Calculated properties

formula & space group & system & method & remark & result \\
\hline
Sc1 Zn5 Zr2 & I4/mmm, No. 139 & - & DFT (r2SCAN) & - & volume 17 Å³ per atom \\
Al1 Ir1 Ta1 & P-62m, No. 189 & (10-10) face, slab thickness = 12.8 Å & hybrid DFT (HSE06) & doubtful: it includes the strain energy of another functional's geometry & E_surf 2.8 J m-2 \\
Ag1 Au3 Pd20 & I4/mmm, No. 139 & - & EAM (force field) & - & incompressibility 185 GPa \\
Cs1 In2 K1 Pb2 & P4mm, No. 99 & neutral cesium-on-potassium antisite (CsK), calculated in a cell of 24 atoms & DFT-PBEsol & doubtful & DOS near EF (about ±0.4 eV) 0.207 states/eV per atom \\